Simulation summary

Zr2TiO6 (I4/mmm); SCAN; calculated minimum direct band gap: 1.869 eV
Nb3Mn8Al (P3m1); GGA-PBE; unit-cell parameter a: 4.765 Å; lattice parameter c: 7.855 Å; theoretical density: 8.012 g cm⁻³; average nearest-neighbor distance: 2.471 Å; minimum first-shell coordination distance d<sub>min</sub> of Al: 2.765 Å; distance from Al to its farthest first-shell neighbor: 2.903 Å